Relaxed structures from a DFT study of these cases:
- an O vacancy with added N near the interface of SiO2 on Si(001) (model 2)
- an O vacancy near the interface of SiO2 on Si(001) (model 2)

They can include metastable forms and reference structures, such as a clean host or a free molecule. Learned potentials proposed many of the starting structures, and made any amorphous part.

A periodic cell (H6NO83Si167, charge -1), relaxed in r2SCAN:
257
Lattice="12.1738 0 0 0 12.1738 0 0.0833 -0.0539 29.9199" pbc="T T T"
H 12.117 8.207 0.062
Si 9.066 6.971 0.212
Si 7.023 10.767 0.55
Si 4.107 5.277 0.68
O 7.849 7.953 0.673
Si 0.936 0.429 0.812
O 8.602 5.592 0.924
H 3.521 1.26 1.125
Si 10.05 3.033 1.094
O 3.873 6.828 1.074
Si 11.16 7.781 1.099
Si 4.908 1.784 1.23
Si 0.014 4.121 1.23
O 2.045 11.447 1.151
Si 10.909 11.665 1.262
O 2.985 9.131 1.895
Si 7.313 8.865 1.952
Si 6.141 0.077 2.225
Si 8.729 4.62 2.24
Si 1.129 2.359 2.3
Si 4.735 3.785 2.379
Si 3.54 7.682 2.43
Si 9.912 1.174 2.479
Si 12.051 6.095 2.472
Si 10.99 9.681 2.475
Si 2.509 10.593 2.469
Si 6.734 4.31 3.546
Si 5.584 8.039 3.528
Si 7.923 0.695 3.644
Si 9.026 9.223 3.632
Si 4.345 11.53 3.632
Si 2.95 3.038 3.688
Si 1.792 6.708 3.714
Si 10.265 5.494 3.828
Si 0.63 10.255 3.84
Si 11.634 1.844 3.874
Si 6.123 6.162 4.914
Si 3.67 1.201 4.991
Si 7.304 2.515 5
Si 4.937 9.757 5.041
Si 8.484 11.031 5.03
Si 2.387 4.873 5.062
Si 9.632 7.385 5.056
Si 0.032 12.143 5.135
Si 10.963 3.69 5.163
Si 1.216 8.462 5.179
Si 4.283 5.516 6.328
Si 1.872 0.608 6.423
Si 5.483 1.871 6.365
Si 9.105 3.075 6.439
Si 7.851 6.745 6.422
Si 11.491 7.929 6.445
Si 3.094 9.13 6.418
Si 6.704 10.411 6.433
Si 10.322 11.583 6.419
Si 0.606 4.311 6.493
Si 4.879 3.696 7.738
Si 6.103 0.072 7.772
Si 9.732 1.24 7.783
Si 1.232 2.444 7.784
Si 8.496 4.915 7.782
Si 12.131 6.13 7.828
Si 3.673 7.311 7.767
Si 7.274 8.575 7.789
Si 10.92 9.77 7.794
Si 2.457 10.963 7.771
Si 11.571 1.832 9.145
Si 3.053 3.076 9.124
Si 6.686 4.294 9.149
Si 1.817 6.76 9.135
Si 0.599 10.381 9.123
Si 4.266 11.619 9.102
Si 7.93 0.658 9.164
Si 10.311 5.512 9.175
Si 5.461 7.959 9.154
Si 9.097 9.168 9.153
Si 12.177 0.005 10.529
Si 3.653 1.234 10.493
Si 7.318 2.478 10.538
Si 10.937 3.661 10.497
Si 2.435 4.916 10.462
Si 6.107 6.142 10.504
Si 9.713 7.362 10.52
Si 1.186 8.581 10.516
Si 4.832 9.816 10.474
Si 8.517 10.998 10.523
Si 0.606 4.298 11.808
Si 4.264 5.527 11.817
Si 6.642 10.432 11.824
Si 1.853 0.584 11.891
Si 5.469 1.829 11.86
Si 9.142 3.103 11.927
Si 7.905 6.79 11.898
Si 11.523 7.979 11.89
Si 3.01 9.236 11.851
Si 10.359 11.55 11.908
Si 1.26 2.472 13.136
Si 3.65 7.389 13.114
Si 9.716 1.207 13.234
Si 4.896 3.689 13.154
Si 12.116 6.105 13.163
Si 7.284 8.678 13.186
Si 6.009 0.006 13.27
Si 8.546 4.99 13.28
Si 10.916 9.747 13.364
Si 2.399 10.95 13.382
Si 1.808 6.775 14.387
Si 11.639 1.794 14.462
Si 3.093 3.067 14.492
Si 6.697 4.302 14.537
Si 5.452 8.011 14.471
Si 7.849 0.601 14.591
Si 10.4 5.474 14.684
Si 9.019 9.225 14.671
Si 0.568 10.307 14.813
Si 4.253 11.521 14.77
Si 2.503 4.987 15.68
Si 11.06 3.564 15.835
Si 6.156 6.21 15.765
Si 7.399 2.499 15.872
Si 12.164 0.137 16.014
Si 3.664 1.32 15.961
N 10.321 6.585 16.046
Si 1.174 8.315 16.066
Si 4.871 9.586 16.139
Si 8.448 11.049 16.093
O 7.593 6.643 16.443
Si 8.95 7.645 16.481
Si 0.595 4.664 17.009
Si 4.138 6.042 17.026
Si 11.714 6.823 17.055
Si 10.093 0.263 17.19
Si 5.568 2 17.208
Si 9.382 2.592 17.185
Si 1.768 1.026 17.33
Si 3.227 8.249 17.315
Si 6.793 9.953 17.538
O 5.315 3.354 18.076
H 2.168 -0.028 18.296
O 5.984 0.867 18.292
Si 1.445 3.123 18.516
O 11.216 7.308 18.541
O 9.198 3.315 18.674
Si 4.277 4.428 18.692
O 10.557 9.918 18.694
O 3.039 8.539 18.934
Si 5.992 11.585 18.986
O 2.9 3.642 19.054
Si 10.64 11.458 19.214
Si 7.288 8.444 19.396
Si 10.407 8.45 19.359
O 6.403 7.053 19.464
O 4.503 11.314 19.593
O 8.862 8.097 19.694
O 0.514 2.961 19.833
O 12.137 11.769 19.8
O 4.908 4.947 20.088
Si 8.974 3.074 20.258
O 6.979 11.625 20.278
O 8.076 1.759 20.478
Si 3.038 8.309 20.536
O 9.616 11.729 20.455
Si 5.494 6.352 20.621
H 6.838 9.181 20.601
O 2.374 0.022 20.836
O 11.214 8.63 20.759
Si 8.218 0.217 20.949
O 10.373 2.782 21.003
O 8.272 4.341 20.988
O 4.237 7.312 20.994
O 1.593 7.767 21.021
Si 3.687 11.25 20.977
Si 11.957 2.731 21.24
Si 0.791 12.101 21.155
O 3.256 9.726 21.271
Si 0.11 7.855 21.667
O 0.247 1.297 21.812
O 11.73 6.34 21.794
O 6.4 5.95 21.913
O 0.628 10.939 22.24
O 4.608 11.723 22.216
Si 7.376 4.71 22.293
H 8.152 0.108 22.41
O 0.146 3.83 22.35
O 6.575 3.364 22.738
Si 12.024 5.282 22.963
O 0.103 8.597 23.125
Si 12.215 10.169 23.512
O 8.267 5.147 23.582
O 1.162 5.801 23.733
Si 4.606 -0.006 23.761
O 4.955 1.563 23.796
O 10.709 10.717 23.775
O 10.828 5.306 24.036
Si 6.121 2.619 24.101
O 3.14 11.879 24.386
Si 9.447 4.762 24.624
O 5.71 11.392 24.638
O 7.356 1.836 24.818
O 9.598 3.151 24.751
O 0.963 10.454 24.826
O 8.21 10.634 24.774
O 3.252 5.198 25.014
O 5.614 6.355 24.955
O 6.327 8.879 24.964
Si 9.736 11.077 25.015
O 5.523 3.74 25.093
O 9.687 0.518 25.237
Si 1.671 5.409 25.198
Si 8.856 1.896 25.442
Si 6.733 10.391 25.356
Si 4.762 5.09 25.497
Si 2.373 10.953 25.458
O 0.985 3.99 25.627
Si 6.049 7.599 25.889
O 3.302 9.692 25.875
O 9.2 5.442 26.08
O 1.315 6.629 26.209
O 10.311 10.162 26.217
O 2.917 2.449 26.582
O 7.38 7.239 26.731
O 0.451 1.568 26.823
Si 1.384 2.918 26.784
O 2.126 11.746 26.844
O 4.858 7.91 26.938
O 8.765 2.221 27.022
O 6.683 10.546 26.988
O 4.743 5.165 27.115
H 3.633 2.669 27.188
Si 8.284 6.021 27.282
Si 3.732 9.003 27.285
O 12.025 8.509 27.498
Si 1.101 7.441 27.596
Si 11.126 9.877 27.571
Si 0.902 0.232 27.659
O 7.313 4.813 27.783
O 11.996 11.219 27.846
O 2.431 8.309 27.949
O 5.427 2.93 28.093
O 1.15 3.7 28.164
Si 5.774 4.52 28.164
O 5.505 0.307 28.268
O 4.418 10.071 28.306
Si 5.836 10.88 28.36
O 9.285 0.163 28.505
Si 8.874 1.73 28.541
O 9.156 6.605 28.523
O 0.912 6.29 28.738
O 10.002 9.796 28.761
Si 5.86 1.685 29.053
O 1.287 0.735 29.155
O 7.455 1.831 29.303
Si 1.307 4.803 29.313
O 9.87 2.671 29.399
O 5.486 5.152 29.614
Si 9.393 11.103 29.591
O 2.879 4.754 29.765

A periodic cell (H6NO83Si167, charge -1), relaxed in r2SCAN:
257
Lattice="12.1738 0 0 0 12.1738 0 0.0833 -0.0539 29.9199" pbc="T T T"
H 12.099 8.178 0.055
Si 9.051 6.958 0.217
Si 7.019 10.753 0.542
Si 4.084 5.246 0.664
O 7.831 7.94 0.666
Si 0.921 0.415 0.813
O 8.582 5.58 0.927
H 3.513 1.239 1.1
Si 10.04 3.015 1.091
O 3.821 6.795 1.054
Si 11.144 7.763 1.098
O 2.027 11.427 1.142
Si 4.899 1.764 1.214
Si 0.002 4.106 1.225
Si 10.895 11.65 1.258
Si 7.294 8.849 1.944
O 2.96 9.104 1.882
Si 6.127 0.058 2.213
Si 8.71 4.597 2.234
Si 1.111 2.341 2.298
Si 4.716 3.761 2.368
Si 3.512 7.652 2.412
Si 9.896 1.155 2.478
Si 12.03 6.075 2.47
Si 10.971 9.664 2.468
Si 2.491 10.568 2.456
Si 6.714 4.282 3.538
Si 5.56 8.005 3.503
Si 7.905 0.672 3.638
Si 9.007 9.2 3.624
Si 4.329 11.503 3.615
Si 2.933 3.012 3.679
Si 1.77 6.684 3.709
Si 10.245 5.469 3.824
Si 0.613 10.233 3.83
Si 11.618 1.822 3.874
Si 6.101 6.135 4.901
Si 3.65 1.171 4.977
Si 7.28 2.487 4.996
Si 9.608 7.36 5.049
Si 4.909 9.718 5.015
Si 8.462 11.005 5.022
Si 2.363 4.845 5.053
Si 0.018 12.117 5.129
Si 10.94 3.666 5.161
Si 1.191 8.439 5.17
Si 4.26 5.488 6.312
Si 1.861 0.577 6.417
Si 5.456 1.839 6.356
Si 9.079 3.05 6.435
Si 7.825 6.718 6.412
Si 11.469 7.902 6.436
Si 3.071 9.103 6.403
Si 6.672 10.367 6.407
Si 10.305 11.556 6.407
Si 0.586 4.283 6.487
Si 6.06 0.017 7.743
Si 4.846 3.669 7.723
Si 3.644 7.282 7.748
Si 9.712 1.21 7.77
Si 1.218 2.412 7.775
Si 8.463 4.889 7.778
Si 12.109 6.103 7.819
Si 7.247 8.545 7.779
Si 10.902 9.744 7.783
Si 2.443 10.931 7.768
Si 7.89 0.592 9.109
Si 11.557 1.8 9.132
Si 3.029 3.055 9.125
Si 6.645 4.265 9.139
Si 1.795 6.734 9.125
Si 5.425 7.929 9.136
Si 9.078 9.139 9.136
Si 0.582 10.352 9.115
Si 4.244 11.584 9.117
Si 10.287 5.478 9.162
Si 3.623 1.212 10.495
Si 7.254 2.394 10.461
Si 10.92 3.625 10.481
Si 2.397 4.895 10.465
Si 6.042 6.115 10.495
Si 9.693 7.333 10.499
Si 1.177 8.556 10.508
Si 4.812 9.769 10.486
Si 8.506 10.969 10.504
Si 12.17 12.152 10.521
Si 9.084 2.964 11.805
Si 0.569 4.292 11.821
Si 4.206 5.515 11.844
Si 7.871 6.736 11.848
Si 6.645 10.39 11.812
Si 1.824 0.587 11.9
Si 5.445 1.797 11.854
Si 11.507 7.957 11.869
Si 2.984 9.208 11.873
Si 10.35 11.529 11.895
Si 8.455 4.816 13.077
Si 9.718 1.176 13.233
Si 1.22 2.474 13.157
Si 4.846 3.656 13.154
Si 12.069 6.107 13.179
Si 3.556 7.361 13.179
Si 7.275 8.62 13.177
Si 10.953 9.738 13.344
Si 6.009 12.138 13.253
Si 2.394 10.959 13.377
Si 11.584 1.891 14.508
Si 3.053 3.064 14.516
Si 6.677 4.255 14.489
Si 10.209 5.412 14.465
Si 1.697 6.785 14.513
Si 5.43 7.983 14.464
Si 7.858 0.531 14.573
Si 9.049 9.201 14.651
Si 0.578 10.349 14.819
Si 4.262 11.511 14.759
Si 2.472 4.975 15.741
Si 6.198 6.189 15.733
Si 9.188 7.107 15.733
Si 7.395 2.452 15.814
Si 11.009 3.708 15.889
Si 12.154 0.187 16.007
Si 3.669 1.3 15.963
Si 4.885 9.576 16.127
Si 8.487 11.017 16.14
Si 1.117 8.412 16.173
O 7.697 6.668 16.322
Si 4.168 6.048 17.016
O 10.194 7.252 16.977
Si 10.098 0.322 17.214
Si 5.59 1.997 17.184
Si 9.338 2.631 17.156
Si 0.637 4.581 17.19
Si 3.234 8.264 17.313
Si 1.82 0.874 17.355
Si 6.796 9.964 17.538
Si 11.686 7.331 17.698
O 5.425 3.385 18.021
N 0.242 5.918 18.09
H 2.203 11.862 18.169
O 6.021 0.869 18.271
Si 1.563 2.95 18.541
O 9.056 3.327 18.64
Si 4.347 4.414 18.663
O 10.459 10.076 18.798
O 3.078 8.557 18.934
O 3.03 3.534 19.007
Si 6.023 11.605 19.001
Si 10.59 8.549 19.342
Si 10.631 11.604 19.29
Si 7.459 8.423 19.359
O 6.498 7.089 19.467
O 9.036 8.022 19.492
O 4.533 11.363 19.61
O 12.154 11.856 19.834
O 0.729 2.84 19.931
O 4.981 4.97 20.048
Si 8.981 3.103 20.239
O 7.029 11.657 20.273
Si 3.086 8.321 20.534
O 8.04 1.838 20.567
Si 5.56 6.374 20.596
H 7.117 9.206 20.568
O 9.654 11.899 20.561
O 10.443 2.753 20.814
O 11.308 8.713 20.797
O 2.392 0.057 20.865
Si 8.204 0.294 21.01
O 8.373 4.381 21.036
O 4.308 7.339 20.968
Si 3.704 11.278 20.988
O 1.66 7.773 21.062
Si 0.808 -0.035 21.202
Si 11.992 2.711 21.234
O 3.293 9.746 21.261
Si 0.176 7.884 21.7
O 11.739 6.392 21.809
O 0.225 1.297 21.91
O 6.452 5.97 21.898
O 4.629 11.734 22.231
O 0.064 3.849 22.336
Si 7.419 4.733 22.305
O 0.666 10.939 22.25
H 8.079 0.143 22.462
O 6.598 3.393 22.732
Si 12.012 5.306 22.955
O 0.166 8.608 23.167
Si 0.073 10.184 23.528
O 8.272 5.163 23.622
O 1.176 5.774 23.716
Si 4.632 0.011 23.773
O 4.986 1.579 23.793
O 10.731 10.715 23.774
Si 6.151 2.639 24.091
O 10.835 5.35 24.051
O 3.168 11.906 24.409
Si 9.47 4.774 24.642
O 5.733 11.404 24.649
O 7.389 1.856 24.802
O 9.637 3.162 24.752
O 0.979 10.496 24.847
O 8.229 10.635 24.777
O 5.602 6.363 24.939
O 3.256 5.17 25.013
O 6.341 8.881 24.957
Si 9.757 11.079 25.011
O 5.548 3.748 25.093
O 9.708 0.521 25.227
Si 1.673 5.384 25.184
Si 8.886 1.904 25.432
Si 6.751 10.391 25.357
Si 4.769 5.09 25.489
Si 2.397 10.973 25.472
O 0.984 3.966 25.61
Si 6.056 7.598 25.875
O 3.318 9.7 25.871
O 9.224 5.429 26.107
O 1.315 6.603 26.2
O 10.329 10.165 26.215
O 2.907 2.439 26.61
O 7.386 7.223 26.713
O 0.449 1.545 26.814
Si 1.369 2.904 26.779
O 4.87 7.91 26.93
O 2.154 11.747 26.871
O 8.783 2.218 27.014
O 6.694 10.533 26.991
O 4.752 5.168 27.108
H 3.621 2.689 27.206
Si 8.287 6.013 27.287
Si 3.739 8.998 27.277
O 12.031 8.492 27.49
Si 1.107 7.423 27.583
Si 11.138 9.863 27.567
Si 0.909 0.222 27.665
O 7.315 4.808 27.792
O 2.438 8.294 27.928
O 12.016 11.198 27.854
O 5.427 2.924 28.084
O 1.099 3.691 28.15
Si 5.773 4.515 28.159
O 5.506 0.296 28.256
O 4.421 10.06 28.307
Si 5.838 10.87 28.355
O 9.282 0.147 28.492
Si 8.876 1.716 28.53
O 9.15 6.603 28.529
O 0.922 6.281 28.735
O 10.007 9.781 28.753
Si 5.859 1.675 29.038
O 1.273 0.74 29.161
O 7.454 1.819 29.288
Si 1.293 4.785 29.301
O 9.871 2.648 29.398
O 5.473 5.138 29.612
Si 9.39 11.087 29.578
O 2.87 4.704 29.737

A periodic cell (H6NO83Si167, charge -1), relaxed in r2SCAN:
257
Lattice="12.1738 0 0 0 12.1738 0 0.0833 -0.0539 29.9199" pbc="T T T"
H 12.103 8.166 0.068
Si 9.07 6.931 0.249
Si 7.029 10.724 0.536
Si 4.077 5.208 0.691
O 7.846 7.917 0.67
Si 0.937 0.382 0.822
O 8.592 5.564 0.97
H 3.532 1.192 1.118
Si 10.059 2.983 1.101
O 3.819 6.758 1.069
Si 11.165 7.733 1.117
O 2.045 11.393 1.145
Si 4.915 1.725 1.232
Si 0.02 4.071 1.239
Si 10.911 11.613 1.255
Si 7.31 8.822 1.949
O 2.98 9.067 1.888
Si 6.149 0.018 2.218
Si 1.135 2.303 2.306
Si 8.731 4.555 2.253
Si 4.729 3.72 2.385
Si 3.528 7.617 2.426
Si 9.923 1.117 2.483
Si 12.055 6.04 2.481
Si 10.992 9.633 2.478
Si 2.513 10.533 2.457
Si 6.735 4.23 3.546
Si 5.583 7.963 3.506
Si 7.935 0.621 3.639
Si 9.03 9.154 3.626
Si 4.356 11.455 3.619
Si 2.956 2.961 3.695
Si 1.795 6.64 3.722
Si 10.276 5.419 3.836
Si 0.642 10.187 3.835
Si 11.65 1.77 3.88
Si 6.13 6.088 4.898
Si 3.682 1.117 4.985
Si 7.309 2.431 4.996
Si 9.639 7.313 5.049
Si 4.938 9.671 5.022
Si 8.495 10.955 5.024
Si 2.394 4.797 5.061
Si 0.058 12.065 5.136
Si 10.979 3.612 5.163
Si 1.224 8.394 5.18
Si 4.296 5.437 6.312
Si 1.904 0.512 6.429
Si 5.492 1.778 6.359
Si 9.118 2.986 6.424
Si 7.858 6.66 6.404
Si 11.504 7.841 6.438
Si 3.107 9.048 6.417
Si 6.709 10.314 6.406
Si 10.347 11.486 6.404
Si 0.623 4.219 6.493
Si 4.89 3.614 7.713
Si 6.099 12.13 7.748
Si 9.754 1.141 7.751
Si 1.26 2.347 7.777
Si 8.509 4.827 7.757
Si 12.15 6.039 7.818
Si 3.692 7.225 7.757
Si 7.289 8.486 7.768
Si 10.945 9.676 7.79
Si 2.486 10.869 7.793
Si 7.944 0.524 9.095
Si 11.592 1.719 9.117
Si 3.083 2.986 9.114
Si 6.699 4.203 9.114
Si 1.841 6.658 9.123
Si 5.486 7.872 9.14
Si 9.119 9.057 9.13
Si 0.623 10.277 9.133
Si 4.301 11.505 9.14
Si 10.328 5.405 9.15
Si 7.314 2.335 10.429
Si 3.676 1.149 10.489
Si 10.956 3.542 10.454
Si 2.46 4.818 10.456
Si 6.137 6.054 10.474
Si 9.745 7.252 10.496
Si 1.237 8.47 10.514
Si 4.885 9.691 10.524
Si 8.538 10.888 10.482
Si 12.181 12.079 10.526
Si 5.528 1.719 11.822
Si 9.122 2.911 11.794
Si 0.615 4.184 11.777
Si 4.308 5.437 11.793
Si 1.861 0.505 11.865
Si 7.946 6.659 11.876
Si 11.561 7.872 11.862
Si 3.052 9.092 11.891
Si 6.731 10.31 11.855
Si 10.342 11.445 11.894
Si 1.242 2.373 13.132
Si 4.985 3.601 13.09
Si 8.567 4.753 13.123
Si 12.156 5.998 13.128
Si 9.646 1.093 13.208
Si 3.711 7.238 13.182
Si 7.412 8.546 13.228
Si 10.985 9.653 13.327
Si 2.423 10.873 13.328
Si 6.049 12.077 13.26
Si 11.539 1.724 14.41
Si 3.174 2.971 14.369
Si 1.823 6.594 14.42
Si 6.77 4.212 14.514
Si 10.345 5.365 14.499
Si 5.571 7.92 14.498
Si 7.809 0.529 14.672
Si 4.271 11.417 14.701
Si 9.185 9.071 14.752
Si 0.616 10.245 14.751
Si 2.602 4.797 15.676
Si 3.647 1.203 15.838
Si 11.019 3.522 15.804
Si 6.43 6.162 15.775
Si 12.098 0.049 15.954
Si 7.269 2.459 15.995
Si 9.517 7.012 15.965
Si 1.189 8.242 15.952
Si 4.891 9.534 16.089
Si 8.506 10.948 16.145
O 7.931 6.564 16.434
Si 0.943 3.551 16.855
Si 4.299 6.016 16.919
Si 1.62 1.28 17.009
Si 9.334 2.581 17.189
Si 3.248 8.174 17.222
Si 10.097 0.23 17.256
Si 5.289 2.026 17.294
Si 11.635 7.287 17.328
Si 6.758 9.996 17.518
O 11.171 8.68 18.101
O 4.524 3.163 18.197
O 5.843 0.916 18.34
N 0.174 6.216 18.342
H 1.835 0.907 18.428
O 9.158 3.383 18.64
Si 4.049 4.638 18.732
Si 0.91 4.803 18.755
O 3.07 8.473 18.838
Si 6.008 11.63 19.007
O 2.513 4.785 19.237
O 8.891 7.864 19.263
Si 7.344 8.425 19.297
Si 10.234 8.775 19.393
O 6.336 7.15 19.472
O 9.685 10.28 19.478
Si 10.424 11.718 19.469
O 4.566 11.208 19.623
O 12.001 11.663 19.898
O 0.188 4.014 19.982
O 5.003 4.956 20.016
Si 8.878 3.273 20.232
O 7.066 11.772 20.235
Si 2.971 8.258 20.438
O 7.799 2.094 20.484
H 7.181 9.223 20.534
Si 5.462 6.383 20.615
O 2.354 -0.008 20.662
O 9.632 0.297 20.67
O 11.109 8.557 20.712
O 8.238 4.588 20.942
O 1.521 7.709 20.879
Si 3.625 11.195 20.927
Si 0.787 0.134 21.044
Si 8.072 0.59 21.01
O 10.242 2.927 21.014
O 4.162 7.286 20.966
O 0.409 1.682 21.24
Si 11.836 3.11 21.171
O 3.122 9.687 21.182
Si 0.092 7.905 21.601
O 6.341 6.043 21.945
O 11.675 6.449 21.961
O 4.489 11.655 22.212
Si 7.378 4.842 22.3
O 0.607 11.489 22.416
H 7.865 0.456 22.456
O 12.086 3.866 22.575
O 6.629 3.47 22.765
O 0.252 8.883 22.899
Si 11.972 5.375 23.108
Si 0.088 10.39 23.458
O 8.318 5.26 23.561
Si 4.617 -0.011 23.732
O 5.051 1.54 23.673
O 1.185 5.833 23.777
O 10.705 10.747 23.757
Si 6.156 2.636 24.068
O 10.837 5.472 24.244
O 3.183 11.969 24.457
O 5.72 11.347 24.577
Si 9.432 4.839 24.664
O 7.38 1.862 24.812
O 9.587 3.222 24.752
O 0.978 10.545 24.819
O 8.224 10.66 24.766
O 3.291 5.228 25.02
O 5.701 6.301 24.994
O 6.381 8.844 24.975
Si 9.75 11.11 25.004
O 5.486 3.686 25.095
O 9.707 0.556 25.215
Si 1.709 5.403 25.223
Si 6.749 10.377 25.332
Si 8.879 1.937 25.431
Si 4.791 5.066 25.513
Si 2.39 11.004 25.473
O 1.041 3.966 25.616
Si 6.059 7.583 25.914
O 3.291 9.714 25.861
O 9.108 5.458 26.122
O 10.331 10.194 26.205
O 1.337 6.597 26.256
O 2.919 2.423 26.66
O 0.454 1.551 26.827
Si 1.384 2.904 26.796
O 7.33 7.255 26.859
O 4.801 7.887 26.881
O 2.146 11.744 26.889
O 8.793 2.225 27.02
O 6.681 10.543 26.963
O 4.751 5.134 27.131
H 3.638 2.68 27.247
Si 3.712 9.004 27.262
Si 8.245 6.019 27.352
O 12.018 8.49 27.495
Si 1.102 7.432 27.622
Si 11.131 9.868 27.558
Si 0.904 0.222 27.677
O 7.305 4.789 27.85
O 12.008 11.2 27.864
O 2.417 8.329 27.953
O 5.416 2.898 28.111
O 1.081 3.707 28.151
Si 5.763 4.487 28.194
O 5.511 0.279 28.267
O 4.431 10.042 28.291
Si 5.844 10.853 28.343
O 9.284 0.139 28.495
Si 8.883 1.709 28.532
O 9.171 6.567 28.565
O 9.996 9.771 28.739
O 0.933 6.29 28.78
Si 5.867 1.651 29.056
O 1.276 0.73 29.175
O 7.462 1.811 29.291
Si 1.293 4.779 29.319
O 9.884 2.629 29.407
O 5.468 5.106 29.645
Si 9.393 11.072 29.576
O 2.869 4.67 29.753
